First-principles data

hexagonal Rh3Th7 in P6_3mc, no. 186 was studied in r²SCAN+rVV10, where its E_coh equals 6.78 eV/atom.

cubic InTiPd2 in Fm-3m, no. 225 was studied in DFT (r2SCAN), where its E_coh equals 4.44 eV/atom.

Mn2SiO4 in Pnma was studied in DFT (r2SCAN), where its E_coh equals 5.63 eV/atom.

orthorhombic HgCs2Se2 in Pbam, no. 55 was studied in r²SCAN+rVV10, where its E_coh equals 2.59 eV/atom.

K3YF6 in P21/c was studied in r²SCAN+rVV10, where its E_coh equals 4.85 eV/atom.

Within r²SCAN+rVV10, monoclinic Bi3O4Cl in C2/c, no. 15 is found to have an E_coh of 3.95 eV/atom.

δ-NaAsSe2 was studied in r²SCAN+rVV10, where its E_coh equals 3.04 eV/atom.

Within DFT (r2SCAN), LaOBr in P4/nmm is found to have an E_coh of 6.00 eV/atom.